{"formula": "trivalent silicon center bonded to one Si and two O atoms near the interface in SiO2-covered Si0.75Ge0.25(110) strained to match Si", "case": "1.4 Å into the amorphous SiO2 from interface 1, total charge 0, reaction: Si-H + NH3 → Si-NH2 + H2", "xc": "HISS", "remark": "one path at one site in one model; an end point may not be fully relaxed; not checked against measurements", "FS energy vs. lone neutral passivated center and NH3(g) [eV]": 0.38}